Simulation summary

A Zn atom (neighbours O at 1.92, 2.00 and 2.07 Å; nearest metal Ga at 2.89 Å; 1.8 Å from the defect) with the most spin in its sphere at an O vacancy (charge +1; the missing O was bonded to 1 In, 1 Ga and 2 Zn; nearest metals Zn at 1.8 Å, Zn at 1.9 Å, Ga at 2.3 Å, In at 2.5 Å and Zn at 2.8 Å) in a-InGaZnO (In:Ga:Zn = 1:3:6) was studied in LAK on r2SCAN geometries (remark: a learned potential made the glass; this form is never the stable one in HSE06), where its site-projected s spin magnetisation (PAW sphere) equals 0.065 electrons, its spin-up minus spin-down p occupancy of the atom's PAW sphere equals 0.053 electrons and its d-projected spin population within the atomic PAW sphere equals -0.001 electrons.
Within ωB97M-V without VV10//ωB97X-D3(BJ), gaseous TiH (name: titanium monohydride) is found to have a μ_tot of 2.78 D.
Within r2SCAN on r2SCAN+rVV10 geometries, an O atom (in C4O4W; bonded to C) of the adsorbed product of the step W(CO)5* → W(CO)4* + CO* (earlier: W(CO)6 dissociates at its bond to CO) on Mo(110) (clean surface) (coverage 0.89 per nm²) (remark: the product may have lower forms) is found to have a Bader charge on O in the ground state of -1.11 e.
a rutile cell of 16 TiO2 formula units with 2 Ti replaced with Al and 1 O atom removed (lowest arrangement found, (100) film at -2% biaxial strain, space group Cm, the ideal rutile cell's axes) was studied in DFT (PBEsol) (remark: not checked against measurements; the rutile cell can't hold a distortion that may lower it), where its lattice parameter along the a axis equals 4.691 Å, its b equals 4.488 Å, its lattice parameter c equals 2.874 Å, its cell volume per formula unit equals 30.25 Å^3 and its maximum angular distortion of the unit cell from 90° equals 1.2 deg.